Calculated properties

According to r2SCAN, Li2Mn3N3 in Pmmn has a net magnetic moment μ of 0.00 μ_B/atom.

At the r2SCAN level, Co4KSe4 in Cmmm, no. 65 shows a net magnetic moment μ of 0.00 μ_B/atom.